First-principles data

DD-RSH-CAM with spin-orbit coupling gives KAu3S2 (potassium gold sulfide) [P-3m1, trigonal] a calculated Eg^dir − Eg (DD-RSH-CAM) of 0.53 eV.
r2SCANh predicts that Zn15Ti16RuO48 (zinc titanium ruthenium oxide) [R3, rhombohedral] has a calculated bandgap energy of 2.22 eV.
r2SCAN+U gives Li3 Ni13 O32 Si2 Zn14 [C2/m, monoclinic] a formation energy per atom of -1.58 eV per atom.
r2SCAN+rVV10 gives C8 K1 Na7 O16 [P1, triclinic] a net spin moment of 0.00 Bohr magnetons per atom.
r2SCAN gives CaTh4N4 (calcium thorium nitride) [I4/m, tetragonal] a density ρ of 9.84 g cm⁻³, an E_coh of 6.40 eV per atom and an electronic density of states at the Fermi level N(EF) of 0.527 per eV per atom.
r2SCAN predicts that the (001) face of NiCo3Te8 (nickel cobalt telluride) [P2/m, monoclinic] (slab: large) has an energy of fluorine adsorption with the regularized-restored SCAN (r²SCAN) functional of 0.28 eV.
r2SCAN+rVV10 gives the (0001) surface of 1T-PtS2 [P-3m1] a γ_surf of 0.20 J m⁻².
LDA gives NaCl-type MgSe an average volume per atom of 19.6 A^3/atom.
r2SCAN predicts that the V_O^{0} defect in Hf1 La1 Mn1 O6 Ti1 [P2/c, monoclinic] has a change in net magnetic moment per vacancy of 0.00 μ_B.
r2SCAN gives the (103) face of LaCuSb2 (lanthanum copper antimonide) [P4/nmm, tetragonal] a vacuum work function of 3.93 eV.
HSEsol predicts that Bi2Mg7Be16Te23 (bismuth magnesium beryllium telluride) [P1, triclinic] has a calculated bandgap energy of 1.22 eV.
r2SCAN+U predicts that K2 O8 P2 V1 [P2_12_12_1, orthorhombic] has a density ρ of 2.71 g cm⁻³ and a formation energy with respect to competing phases of 8 meV per atom.